DFT results

- TlGeVCl6 (P312, trigonal): DFT-LDA (remark: doubtful: it includes the strain energy of another functional's geometry) ΔH_f -1.21 eV atom⁻¹
- GeCu2O4 (Fddd), Ta substituting for Ge, 1 in 4: LAK (remark: not the ground state; doubtful: it includes the strain energy of another functional's geometry) energy of substitution -3.99 eV
- Nb3N (Pnma): DFT (PBEsol) ΔH_f -0.71 eV atom⁻¹
- YSc4In3N8 (Pm, monoclinic), carbon replacing nitrogen (site 5 of 8), sublattice concentration 1/16: MACE-MPA-0+D3(BJ) (machine-learned potential) energy of substitution 2.68 eV
- Sr3Ir4Sn4 (I-42m), neutral H interstitial, 33-atom cell, from the pure elements: PET-OMat-S (machine-learned potential) formation enthalpy 0.04 eV
- TaNbCN (P6_3mc, hexagonal), neutral carbon vacancy defect, 32-atom host supercell: DFT (r2SCAN) average outward breathing displacement of the defect's nearest neighbours -0.039 Å, maximum host-atom displacement 0.064 Å
- Ca3Cu2Ni2As4 (P-3m1, trigonal), titanium replacing calcium (next to 6 As and 6 Cu), sublattice concentration 1/9: hybrid DFT (HSE06) DOS within ~0.4 eV of E_F 0.282 states/eV per atom, spin polarisation of the electronic states near the Fermi level 0.43 %, total spin magnetic moment of the cell 1.087 Bohr magnetons, maximum site-projected spin moment 1.558 Bohr magnetons
- chromous bromide (CrBr2) (P4_2/mnm, tetragonal): PET-OMat-S+D3(BJ) (machine-learned potential) ΔH_f -0.89 eV atom⁻¹ [experimental value: CrBr2 (monoclinic, C2/m): formation enthalpy = -302.1 kJ/mol (298 K)]
- 4H(b)-tantalum(IV) selenide, sodium replacing tantalum (site 2 of 2), x_Na = 6.25%: r²SCAN+rVV10 (remark: doubtful: the cells may differ in a second way, such as a distortion that only some of them made, so their differences needn't come from the stated change) DOS within ~0.4 eV of E_F 0.480 states/eV per atom
- Mo5Se8Te2, scandium replacing molybdenum (site 4 of 5) in a sheet, x_Sc = 20%: DFT (PBEsol) electron work function 5.29 eV
- Sc3Pd2Cu (P-3m1), (10-10) surface, 4.0 Å film: r²SCAN+SOC (remark: doubtful: it includes the strain energy of another functional's geometry) surface formation energy 1.47 J m-2
- Ir3PtGa4 (P4/mmm, tetragonal), neutral gallium on the iridium site (next to 8 Ga, 5 Ir and 1 Pt), 32-atom host supercell: DFT (PBEsol) DOS within ~0.4 eV of E_F 0.312 states/eV per atom
- YAu2Al2 (I4/mmm, tetragonal), (100)-oriented surface, 6.1 Å thin film: r²SCAN+D3(BJ) DOS within ~0.2 eV of E_F 0.668 states/eV per atom
- BaMo3Se3 (P6_3/m, hexagonal): DFT (PBEsol) DOS within ~0.4 eV of E_F 0.517 states/eV per atom
- Y3Sc2InN6 (Cmmm, orthorhombic): DFT-LDA average electron effective mass 0.23 mₑ
- In2Al2AsSb3 (Cm, monoclinic), tellurium replacing arsenic (next to 3 Al and 1 In), sublattice concentration 1/6: DFT-LDA (remark: doubtful: it includes the strain energy of another functional's geometry) energy of substitution 0.28 eV